BaCu (No. 194) was studied in DFT (PBE), where its net magnetic moment μ equals 0.0 μB/atom.